the study of adsorption in the RPA (on RPBE's orbitals and r²SCAN+rVV10's structures) gives the monoclinic CdZn2Te3(010) surface (space group Cc, monoclinic) (sites: 1) an adsorption energy of CO in the RPA of -0.11 eV.
RPBE against the same mixture relaxed again gives monoclinic PbGe24Si11O72 (space group P2, monoclinic) (compare: mixture) an energy in RPBE above the mixture of its competing phases of -36 meV per atom.